Calculated properties

HSE06+D3(BJ) run on Se vacancy with added NH near the interface of amorphous HfO2 on monolayer WSe2, 1.6 Å inside the WSe2 monolayer, measured from interface 1 (remark: one site in one model; the passivant doesn't stay bonded at the defect) finished: net spin moment, q = +1 = 1 μB, largest atomic Hirshfeld spin population, on N, charge state +1 = 0.23 μB
HSE06 run on Ti on Si's site near the interface of pseudomorphic Si0.75Ge0.25 on Si(001), 2.0 Å into the Si from interface 1, at a site bonded to 4 Si (remark: one site in one model) finished: net spin moment, q = 0 = 0.00 μB, minimum bond length at the Ti atom (Ti–Si bond), charge state 0 = 2.498 angstrom, intrinsic atomic orbital (IAO) partial charge of Ti in charge state 0 = 0.95 e
HSE06 run on interstitial oxygen close to the interface of SiO2 with the (11-20) face of 4H-SiC, on the a-SiO2 side, 0.8 Å from interface 1, bonds to Si: 2 at charge +1, 2 at charge -2 (remark: one site in one model; its rebonding leaves an atom further out short of a bond; the defect moves or rebonds away from this site; its depth differs with its charge) finished: net spin moment, q = -1 = 1 μB, minimum bond length at the O atom (O–Si bond), charge state -1 = 1.583 angstrom, intrinsic atomic orbital (IAO) partial charge of O in charge state -1 = -0.93 e, largest atomic Hirshfeld spin population, on C, charge state -1 = 0.58 μB
HSE06 run on regular Ge-Ge bond decorated with 2 H near the Ge(001)/nitrided GeO2 interface, distance from interface 2 into the Ge: 1.1 Å (remark: one site in one model; the passivant doesn't stay bonded at the defect; its depth differs with its charge) finished: net spin moment, q = +4 = 0.00 μB
HSE06 run on an O vacancy with added NH near the interface of orthorhombic Hf0.5Zr0.5O2(100) on amorphous Al2O3, 0.7 Å into the amorphous Al2O3 from interface 1 (remark: one site in one model) finished: net spin moment, q = 0 = 0.00 μB
HSE06 run on V_Si near the SiO2/Si0.75Ge0.25(110) interface (Si0.75Ge0.25 pseudomorphic to Si), 8.7 Å into the Si0.75Ge0.25 from interface 1, site bonded to 4 Si (remark: one site in one model) finished: net spin moment, q = +2 = 0.00 μB, smallest Si-Si interatomic distance across the vacant site (charge state +2) = 3.71 angstrom
HSE06 run on O_i near the amorphous-Al2O3/β-Ga2O3(-201) heterointerface, 0.7 Å into the β-Ga2O3 from interface 1, bonded to 1 Al + 1 Ga + 1 O at charge +1, bonded to 3 Al at charge -2 (remark: one site in one model; the defect moves or rebonds away from this site; its depth differs with its charge) finished: net spin moment, q = -2 = 0.00 μB, minimum bond length at the O atom (O–Al bond), charge state -2 = 1.757 angstrom, intrinsic atomic orbital (IAO) partial charge of O in charge state -2 = -0.88 e
HSE06 run on H-decorated V_N near the interface between Si3N4 and the polar Al0.25Ga0.75N surfaces, 1.4 Å inside Al0.25Ga0.75N from interface 1, where its (0001) metal face meets Si3N4 (remark: one site in one model; the passivant doesn't stay bonded at the defect; its depth differs with its charge) finished: net spin moment, q = +4 = 0.00 μB, minimum bond length at the H atom (H–N bond), charge state +4 = 1.029 angstrom, intrinsic atomic orbital (IAO) partial charge of H in charge state +4 = 0.32 e
HSE06 run on O vacancy near the amorphous ZrO2/amorphous Al2O3 interface, at a depth of 2.0 Å in amorphous ZrO2 from interface 1, 3-fold coordinated by Zr (remark: one site in one model; the defect moves or rebonds away from this site) finished: net spin moment, q = +2 = 0.00 μB, smallest Zr-Zr interatomic distance across the vacant site (charge state +2) = 3.45 angstrom
HSE06 run on interstitial H near the interface of amorphous La2O3 on amorphous HfO2, 0.1 Å into the amorphous La2O3 from interface 1, bonded to 1 O at charge +1, bonded to 1 Hf + 2 La at charge -1 (remark: one site in one model) finished: net spin moment, q = -1 = 0.00 μB, minimum bond length at the H atom (H–Hf bond), charge state -1 = 2.073 angstrom, intrinsic atomic orbital (IAO) partial charge of H in charge state -1 = -0.28 e
HSE06 run on N-on-O substitutional defect near the amorphous Al2O3/amorphous InGa3Zn2O8 heterointerface, at a depth of 6.3 Å in amorphous InGa3Zn2O8 from interface 1, with 1 Ga, 2 In and 1 Zn nearest neighbors (remark: one site in one model) finished: net spin moment, q = -1 = 0.00 μB, minimum bond length at the N atom (N–Ga bond), charge state -1 = 1.914 angstrom, intrinsic atomic orbital (IAO) partial charge of N in charge state -1 = -1.13 e
HSE06 run on an O vacancy with added 2 H near the interface of SiO2 on Si(001) (model 2), 0.8 Å into the Si from interface 1 (remark: one site in one model) finished: net spin moment, q = +1 = 1 μB, largest atomic Hirshfeld spin population, on Si, charge state +1 = 0.44 μB
HSE06 run on N occupying a lattice site of Si with additional H near the interface between a film of Si4O5N2 and its Si(001) substrate, distance from interface 1 into the Si: 2.1 Å (remark: one site in one model; the defect moves or rebonds away from this site; its rebonding leaves an atom further out short of a bond; its depth differs with its charge) finished: net spin moment, q = -1 = 1 μB, largest atomic Hirshfeld spin population, on Si, charge state -1 = 0.20 μB
HSE06 run on N-vacancy–2F complex near the interface of a Si2N2O overlayer on Si(001), distance from interface 1 into the Si: 0.2 Å (remark: one site in one model) finished: net spin moment, q = -1 = 0.00 μB
HSE06 run on an O vacancy with added 2 H near the interface of orthorhombic Hf0.5Zr0.5O2(100) on amorphous SiO2, 3.0 Å into the orthorhombic Hf0.5Zr0.5O2 from interface 1 (remark: one site in one model) finished: net spin moment, q = 0 = 0.00 μB
HSE06 run on a Ge vacancy near the interface of HfO2/SiO2 on Si0.75Ge0.25(001) strained to Si, 1.7 Å into the Si0.75Ge0.25 from interface 4, the lower (001) face of Si0.75Ge0.25 against SiO2, at a site bonded to 4 Si (remark: one site in one model; the defect moves or rebonds away from this site) finished: net spin moment, q = +1 = 1 μB, smallest Si-Si interatomic distance across the vacant site (charge state +1) = 2.32 angstrom, largest atomic Hirshfeld spin population, on Ge, charge state +1 = 0.49 μB
HSE06 run on regular Si-Si bond + 2 F, near the SiO2/Si0.5Ge0.5(001) interface (Si0.5Ge0.5 strained to Si), d_int = 1.6 Å (in Si0.5Ge0.5, from interface #1) (remark: one site in one model) finished: net spin moment, q = +1 = 1 μB, largest atomic Hirshfeld spin population, on Ge, charge state +1 = 0.52 μB
HSE06 run on an N vacancy with added F near the interface of Si3N4 on the polar faces of GaN, 1.4 Å into the GaN from interface 1, the Ga face, (0001), of GaN against Si3N4 (remark: one site in one model) finished: net spin moment, q = +2 = 0.00 μB, minimum bond length at the F atom (F–Ga bond), charge state +2 = 2.162 angstrom, intrinsic atomic orbital (IAO) partial charge of F in charge state +2 = -0.44 e
HSE06 run on P on W's site in free-standing monolayer 2H-WSe2 (remark: the spin is unsure; such sites, shapes and spins missed their lab check) finished: net spin magnetic moment (q = +1) = 2 μB
HSE06 run on In_P near the Al2O3/In-terminated InP(001) interface, 4.7 Å into the InP from interface 2, the lower cation-terminated (001) face of InP against Al2O3, at a site bonded to 4 In (remark: one site in one model) finished: net spin moment, q = +4 = 0.00 μB, minimum bond length at the In atom (In–P bond), charge state +4 = 2.623 angstrom, intrinsic atomic orbital (IAO) partial charge of In in charge state +4 = 0.21 e
r2SCAN+rVV10 run on isolated Ne atom on unsupported monolayer WSe2 (1H phase) with one upper-surface Se vacancy, weakly bound on the upper side, at its physisorption minimum finished: total magnetic moment = 0.00 μB
HSE06 run on interstitial O near the Al2O3/GaN(0001) interface, 0.0 Å into the GaN from interface 2, the N face, (000-1), of GaN against Al2O3, bonded to 3 Ga at charge +2, bonded to 3 Al at charge -2 (remark: one site in one model; its depth differs with its charge) finished: net spin moment, q = -2 = 0.00 μB, minimum bond length at the O atom (O–Al bond), charge state -2 = 1.720 angstrom, intrinsic atomic orbital (IAO) partial charge of O in charge state -2 = -0.92 e
HSE06 run on free-standing hexagonal BN monolayer with one N atom replaced by Fe (remark: such sites, shapes and spins missed their lab check) finished: net spin magnetic moment (q = 0) = 1 μB, nearest-neighbor distance of the Fe atom (to B) in the 0 charge state = 1.92 angstrom, Bader charge on Fe (q = 0) = -0.09 e, net spin magnetic moment (q = -1) = 2 μB, nearest-neighbor distance of the Fe atom (to B) in the -1 charge state = 1.94 angstrom, Bader charge on Fe (q = -1) = -0.33 e
HSE06 run on an O vacancy near the interface of amorphous Al2O3 on ZnO(11-20), 5.3 Å into the amorphous Al2O3 from interface 1, at a site bonded to 3 Al (remark: one site in one model) finished: net spin moment, q = +1 = 1 μB, smallest Al-Al interatomic distance across the vacant site (charge state +1) = 3.31 angstrom, largest atomic Hirshfeld spin population, on Al, charge state +1 = 0.42 μB
HSE06 run on N-on-O substitutional defect near the amorphous Al2O3/amorphous InGaZnO4 heterointerface, layer: amorphous Al2O3, distance from interface 2: 0.4 Å, bonded atoms: 2 Al + 2 In (remark: one site in one model) finished: net spin moment, q = +3 = 2 μB, minimum bond length at the N atom (N–O bond), charge state +3 = 1.228 angstrom, intrinsic atomic orbital (IAO) partial charge of N in charge state +3 = -0.12 e, largest atomic Hirshfeld spin population, on N, charge state +3 = 0.98 μB
HSE06 run on Al vacancy near the pseudomorphic Al0.5Ga0.5N/GaN(0001) interface, 3.5 Å into Al0.5Ga0.5N from interface 2, the N-polarity (000-1) surface of GaN adjoining Al0.5Ga0.5N, 4 N first neighbours (remark: one site in one model; the defect moves or rebonds away from this site) finished: net spin moment, q = +2 = 1 μB, smallest N-N interatomic distance across the vacant site (charge state +2) = 1.42 angstrom, largest atomic Hirshfeld spin population, on N, charge state +2 = 0.59 μB
HSE06 run on interstitial O defect in the near-interface region of an amorphous Al2O3/bixbyite In2O3(001) stack, z = 5.0 Å into a-Al2O3 (z = 0 at interface 1), bonding neighbors: q = 0, 2 Al + 1 O, and q = -2, 3 Al (remark: one site in one model; its depth differs with its charge) finished: net spin moment, q = -1 = 1 μB, minimum bond length at the O atom (O–Al bond), charge state -1 = 1.881 angstrom, intrinsic atomic orbital (IAO) partial charge of O in charge state -1 = -0.50 e, largest atomic Hirshfeld spin population, on O, charge state -1 = 0.79 μB
HSE06 run on Ga dangling bond (backed by three N) with Si in place of the Ga near the interface of SiO2 on GaN(1-100), d_int = 0.6 Å (in GaN, from interface #1) (remark: one site in one model) finished: net spin moment, q = 0 = 0.00 μB, minimum bond length at the Si atom (Si–N bond), charge state 0 = 1.887 angstrom, intrinsic atomic orbital (IAO) partial charge of Si in charge state 0 = 0.69 e
HSE06 run on Zn-on-Hf substitutional defect near the amorphous HfO2/amorphous InGaZn4O7 heterointerface, at a depth of 1.0 Å in amorphous HfO2 from interface 2, 7-fold coordinated by O (remark: one site in one model) finished: net spin moment, q = +1 = 1 μB, minimum bond length at the Zn atom (Zn–O bond), charge state +1 = 1.992 angstrom, intrinsic atomic orbital (IAO) partial charge of Zn in charge state +1 = 1.51 e, largest atomic Hirshfeld spin population, on O, charge state +1 = 0.45 μB
HSE06+D3(BJ) run on (V_S + 2F) defect near the interface of amorphous Al2O3 with a MoS2 monolayer, 1.5 Å inside the MoS2 monolayer, measured from interface 1 (remark: one site in one model; its depth differs with its charge) finished: net spin moment, q = 0 = 0.00 μB
HSE06 run on interstitial H near the Al2O3/Al0.25Ga0.75N(0001) interface, a-Al2O3 on N-face Al0.25Ga0.75N(000-1), interface 2, 4.6 Å into the a-Al2O3, 1 O neighbours for q = +1, 1 Al for q = -1 (remark: one site in one model) finished: net spin moment, q = 0 = 1 μB, intrinsic atomic orbital (IAO) partial charge of H in charge state 0 = 0.07 e, largest atomic Hirshfeld spin population, on H, charge state 0 = 0.48 μB
HSE06 run on interstitial H near the interface of orthorhombic HfO2(100) on amorphous SiO2, 0.7 Å into the amorphous SiO2 from interface 1, bonded to 1 O at charge +1, bonded to 1 Si at charge -1 (remark: one site in one model) finished: net spin moment, q = +1 = 0.00 μB, minimum bond length at the H atom (H–O bond), charge state +1 = 0.967 angstrom, intrinsic atomic orbital (IAO) partial charge of H in charge state +1 = 0.41 e